Calculated properties

crystal & symmetry & case & theory & remark & result \\
\hline
rhombohedral FeCoNi$_{2}$ & R3m, rhombohedral & at 6 GPa & PBEsol & - & density of states within about 0.2 eV of the Fermi level 1.191 states/eV per atom; spin polarisation near the Fermi level -73.72 %; largest spin moment on one atom 2.708 μB \\
PdCs$_2$I$_2$F$_4$ & C2/m & +2.4% biaxial (010) strain at constant perpendicular cell length & HSE06@PBE & - & calculated smallest direct gap 1.539 eV \\
Pt2GeNi & Pmn21 & - & PET-OMat-S (machine-learned potential) & - & volume 15 Å³ per atom \\
cubic perovskite CsCdCl$_{3}$ & - & - & PET-OMat-S (machine-learned potential) & - & shear modulus (Hill average) 14.25 GPa; Young's modulus (Hill average) 36.72 GPa; Poisson's ratio (Hill average) 0.288; longitudinal speed of sound in a polycrystal 3.525 km/s; transverse speed of sound in a polycrystal 1.923 km/s; elastic Debye temperature 204.8 K \\
SbGaSe2Te & C2/m & +2% biaxial strain in the (100) plane & PBE+D3(BJ) & doubtful & energy relative to the unstrained cell 4.531 meV/atom \\
monoclinic Zr$_{2}$TaMoC$_{4}$ & C2/m, monoclinic & - & RPBE & doubtful: it includes the strain energy of another functional's geometry & formation energy -0.7 eV per atom \\
tetragonal LaYAl$_{2}$O$_{6}$ & I$\bar{4}$2m, tetragonal & - & PBE0 & - & calculated band gap 5.9 eV \\
monoclinic NaLi$_{3}$H$_{8}$N$_{4}$ & C2, monoclinic & at 3 GPa & PBEsol & - & lowest optical phonon at the zone centre (negative if imaginary) -37.62 cm⁻¹ \\
orthorhombic MgZnO$_{2}$ & Pmn2$_{1}$, orthorhombic & +1.6% biaxial strain in the (001) plane & rigid-ion Morse (force field) & - & energy relative to the unstrained cell 2.319 meV/atom; mean in-plane stress, positive in tension 1.731 GPa \\
As1 Br1 Li2 Rb2 & R3m & - & PET-MAD-S 1.6 (machine-learned potential) & - & formation energy -0.8 eV per atom \\
trigonal KPtS$_{6}$I & P312, trigonal & +1.5% biaxial strain in the (10-10) plane, other dimensions held & r2SCAN & - & calculated band gap 0.3 eV \\
orthorhombic W$_{4}$Mo & Fmmm, orthorhombic & - & PBE & - & density of states within about 0.2 eV of the Fermi level 0.501 states/eV per atom \\
tetragonal BaNi$_{2}$AsSb & I4mm, tetragonal & +3% uniaxial strain along [001] & PBE & - & density of states within about 0.2 eV of the Fermi level 0.722 states/eV per atom; energy relative to the unstrained cell 2.481 meV/atom; uniaxial stress, positive in tension 1.029 GPa \\
SnGeSi6 & Pm & - & PBEsol & - & volume 22 Å³ per atom \\
tetragonal SiGeO$_{4}$ & P$\bar{4}$2$_{1}$m, tetragonal & - & MACE-MPA-0 (machine-learned potential) & - & volume 9 Å³ per atom \\
trigonal CuInSe$_{2}$ & P3m1, trigonal & - & PBEsol & - & lowest optical phonon at the zone centre (negative if imaginary) 28.45 cm⁻¹ \\